DFT results

crystal  space group  functional  bulk modulus [GPa]  expt.
Cd<sub>2</sub>HgTe<sub>3</sub>  P3m1  r²SCAN  40  -
MnCoNiAu6  Cm  SevenNet-0 (machine-learned potential)  127  -
zinc germanium nitride  R3m  PET-OMAD-S (machine-learned potential)  158  -
xenon  P6<sub>3</sub>/mmc  r2SCAN+D3(BJ)  3  bulk modulus = 4.3 GPa (hcp, high-pressure phase)
Fe<sub>2</sub>Co<sub>2</sub>Al<sub>7</sub>  C2/m  EAM (force field)  87  -
Sc3Ir2Zn  P4/mmm  PET-OMat-S (machine-learned potential)  122  -
In<sub>5</sub>BSb<sub>6</sub>  C222  PET-MAD-S 1.6 (machine-learned potential)  48  -
TaGe  Fm-3m  WC  165  -